InScGe2O7 (space group No. 5), same cell size and shape as YScGe2O7 | r²SCANh | calculated Eg (direct) 4.276 eV
KZn4P3 (space group No. 166) | BLYP | calculated Eg (direct) 0.536 eV